Formula & Symmetry & System & Theory & Remark & Result \\
\hline
PtSnTe & P2$_{1}$3, #198 & - & DFT-r2SCAN & - & formation energy E$_{f}$ of the most favorable swap defect between two different elements 0.57 eV \\
pyroxene-type BiGaO$_{3}$ & - & - & r2SCAN+rVV10 & - & formation enthalpy -1.73 eV per atom \\
LiMg$_{2}$GaTe$_{4}$ & I-42m, #121 & - & r2SCAN+rVV10 & - & formation enthalpy -0.86 eV per atom \\
TaMoO$_{5}$ & C2/c, #15 & - & r2SCAN+U & - & formation enthalpy -2.53 eV per atom \\
YRhO$_{3}$ & Pnma, #62 & - & DFT-r2SCAN & - & compression modulus 206 GPa \\
Na$_{7}$Sr$_{8}$Mn$_{8}$FeH$_{48}$ & P1, #1 & - & DFT-r2SCAN & - & calculated E$_{gap}$ 0.58 eV \\
ScTi$_{2}$Ir$_{2}$ & I4/mmm, #139 & interstitial O atom ($\mathrm{O_{i}}$) & DFT-r2SCAN & - & E$_{bind}$ (single O interstitial) 3.56 eV; ΔV on adding one O atom 4.0 Å3; change in total cell magnetisation on addition of one oxygen atom 0.00 Bohr magnetons \\
Fe2GeSi & P4/mmm & - & DFT-PBEsol & - & volume per atom 10.9 Å3/atom \\
Lu$_{16}$Cu$_{15}$CrO$_{48}$ & P1, #1 & - & r2SCAN+U & - & volume per atom 10.8 Å3/atom \\
Mo2RuB2 & Pnnm & (221) surface & BEEF-vdW, on RPBE's structures & - & E$_{ads}$ of CO (BEEF-vdW) -1.83 eV \\
CuPtSbS$_{2}$ & Cmc2$_{1}$, #36 & - & DFT-r2SCAN & - & calculated E$_{gap}$ 0.00 eV \\
Cu$_{23}$NiO$_{24}$ & P-1, #2 & - & r2SCAN+U & - & ρ 6.12 g/cc; formation energy with respect to competing phases 17 meV atom⁻¹ \\
indium monosulfide & I4/mmm, #139 & interstitial N atom ($\mathrm{N_{i}}$) & the study of a defect (r2SCAN, against HSE06's band edges) & - & defect formation energy E$_{f}$ (E$_{F}$ at midgap, most favorable chemical potentials) 3.18 eV; midgap interstitial formation energy E$_{form}$ relative to the elemental phase 2.15 eV \\
Tb$_{2}$NiSi & Amm2, #38 & - & DFT-r2SCAN & - & volume per atom 21.4 Å3/atom \\
Cs$_{2}$Si$_{2}$Se$_{5}$ (100) & C2/c, #15 & - & r2SCAN+rVV10 & - & surface energy γ 0.18 J/m² \\
Ga$_2$Cu$_2$Dy & I4/mmm & - & DFT-r2SCAN & - & volume per atom 16.8 Å3/atom \\
Ga$_{2}$SiTe & P-4m2, #115 & - & DFT-r2SCAN & - & compression modulus 58 GPa \\
Ba$_{7}$La$_{16}$Cu$_{4}$CoPt$_{4}$O$_{40}$ & P1, #1 & - & r2SCAN+U & - & volume per atom 15.6 Å3/atom \\
hexagonal Bi$_{2}$Ge$_{2}$Te$_{5}$ & P-3m1, #164 & - & r2SCAN+rVV10 & - & rigidity modulus 24 GPa; Young's modulus 59 GPa \\
Mg$_{3}$CdS$_{4}$ (102) & I-42m, #121 & - & r2SCAN+rVV10 & - & VBM depth below vacuum 6.58 eV \\
InAsS & P21/m & - & r2SCAN+rVV10 & - & volume per atom 21.7 Å3/atom \\
NiRhSb6 & C2/m & - & DFT-PBEsol & - & ρ 7.65 g/cc; formation energy with respect to competing phases 20 meV atom⁻¹; electronic density of states at the Fermi level N(E$_{F}$) 0.38 per eV per atom \\
Rb$_{2}$Te$_{5}$ & C2/m, #12 & start: r²SCAN & GW (G0W0@r2SCAN) & - & calculated E$_{gap}$ 0.95 eV \\
yttrium orthoaluminate (100) & Pnma, #62 & - & G0W0@r2SCAN, with the vacuum from r2SCAN & about 0.3 eV less on a face of like energy & electron affinity χ of the lowest-energy surface from G_0W_0 0.17 eV; IP (G0W0, most stable surface) 8.54 eV \\